NaLiAg2Sr2S4 (Cm) | HISS+SOC (remark: doubtful: it includes the strain energy of another functional's geometry) | E_mix (ref. NaLi3Sr2S4 and NaAg3Sr2S4, both Cm): -6.973 meV/atom